DFT results

GaN [P63mc], I2 stacking fault on (0001), under 3% compressive strain along the plane's normal, counting the work against that constant stress
functional: r²SCAN
normal displacement across the fault (positive for expansion): 0.014 Å
potential energy offset for electrons across the fault, cation-face side minus anion-face side: -0.277 eV

tetragonal titanium aluminide [P4/mmm], coherent twin boundary on (111), stretched by 3% perpendicular to the plane, with the work term for that constant stress included
functional: r²SCAN
remark: rough
normal displacement across the fault (positive for expansion): 0.00 Å

hexagonal zinc oxide [P63mc], I2 stacking fault on (0001), p = 10×10²⁰ cm⁻³
functional: r²SCAN
normal displacement across the fault (positive for expansion): 0.023 Å

ZnS [F-43m], intrinsic stacking fault on (111), with 2×10²⁰ free holes per cm³
functional: r²SCAN
normal displacement across the fault (positive for expansion): 0.023 Å

InP [F-43m], extrinsic stacking fault on (111)
functional: r²SCAN
normal displacement across the fault (positive for expansion): 0.016 Å
potential energy offset for electrons across the fault, cation-face side minus anion-face side: 0.030 eV

cubic aluminum antimonide [F-43m], twin lamella three spacings thick on (111), both interfaces combined
functional: r²SCAN
normal displacement across the fault (positive for expansion): 0.029 Å
potential energy offset for electrons across the fault, cation-face side minus anion-face side: 0.006 eV

hexagonal scandium [P63/mmc], inclusion of four cubically stacked layers on (0001), both interfaces combined
functional: r²SCAN
remark: rough
normal displacement across the fault (positive for expansion): 0.23 Å

hexagonal aluminum nitride [P63mc], I2 stacking fault on (0001), εxx = εyy = −2%, with x and y in the plane
functional: r²SCAN
normal displacement across the fault (positive for expansion): 0.049 Å
potential energy offset for electrons across the fault, cation-face side minus anion-face side: -0.459 eV

Zr [P63/mmc], inclusion of four cubically stacked layers on (0001), both faces together
functional: r²SCAN
remark: rough
normal displacement across the fault (positive for expansion): 0.09 Å

cubic GaNi3 [Pm-3m], complex stacking fault on (111), displacement vector 1/6[11-2], after lateral displacement from the ideal structure
functional: r²SCAN
remark: rough
normal displacement across the fault (positive for expansion): 0.01 Å

I2 stacking fault on (0001) in a random wurtzite Zn0.833Cd0.167O alloy, before any segregation
functional: r²SCAN
excess volume of the fault per unit area: 0.026 Å

cubic AuCu3 [Pm-3m], coherent twin boundary on (111), 3% compressive strain normal to the plane, including the work done against the constant normal stress
functional: r²SCAN
remark: rough
normal displacement across the fault (positive for expansion): 0.00 Å

hexagonal germanium [P63/mmc], prismatic stacking fault on (11-20), R = 1/2[1-101]
functional: r²SCAN
normal displacement across the fault (positive for expansion): 0.207 Å

mid-slip configuration for 1/3[1-100] on (0001) in chemically random hcp Ti0.917Al0.083, before any segregation
functional: r²SCAN
remark: rough
excess volume of the fault per unit area: 0.07 Å

cubic ruthenium [Fm-3m], inclusion of four hexagonally stacked layers on (111), both interfaces combined
functional: r²SCAN
remark: rough
normal displacement across the fault (positive for expansion): -0.17 Å

cubic gallium phosphide [F-43m], coherent twin boundary on (111), ortho-twin
functional: r²SCAN
normal displacement across the fault (positive for expansion): 0.015 Å
potential energy offset for electrons across the fault, cation-face side minus anion-face side: -0.005 eV

hexagonal boron nitride [P63mc], I1 stacking fault on (0001)
functional: r²SCAN
normal displacement across the fault (positive for expansion): -0.02 Å
potential energy offset for electrons across the fault, cation-face side minus anion-face side: -0.044 eV

cubic rhodium [Fm-3m], intrinsic stacking fault on (111), εxx = εyy = −2%, with x and y in the plane
functional: r²SCAN
remark: rough
normal displacement across the fault (positive for expansion): 0.02 Å

hexagonal silicon carbide [P63mc], single Shockley stacking fault (3,1) on (0001), 4H crystal, layers counted towards the silicon face in Zhdanov notation, mobile electrons at 2×10²⁰ e⁻/cm³
functional: r²SCAN
normal displacement across the fault (positive for expansion): -0.003 Å

the intrinsic stacking fault on (111) in a random fcc Al0.833Zn0.167 alloy, without segregation
functional: r²SCAN
remark: rough
excess volume of the fault per unit area: 0.05 Å

the intrinsic stacking fault on (111) in a random fcc Cu0.917Ni0.083 alloy, without segregation
functional: r²SCAN
remark: rough
excess volume of the fault per unit area: 0.02 Å

cubic indium arsenide [F-43m], shifted antiphase boundary on (110), after shear displacement parallel to the boundary plane, starting from the ideal structure
functional: r²SCAN
normal displacement across the fault (positive for expansion): 0.401 Å

cubic iridium [Fm-3m], intrinsic stacking fault on (111), 3% compressive strain normal to the plane, including the work done against the constant normal stress
functional: r²SCAN
remark: rough
normal displacement across the fault (positive for expansion): -0.01 Å

cubic silicon [Fd-3m], intrinsic stacking fault on (111)
functional: r²SCAN
normal displacement across the fault (positive for expansion): 0.04 Å

hexagonal indium nitride [P63mc], inversion domain boundary of the type IDB* on (10-10), εxx = εyy = +2%, with x and y in the plane
functional: r²SCAN
normal displacement across the fault (positive for expansion): 0.046 Å

the intrinsic stacking fault on (111) in a random zinc-blende Ga0.5In0.5Sb alloy, without segregation
functional: r²SCAN
excess volume of the fault per unit area: 0.031 Å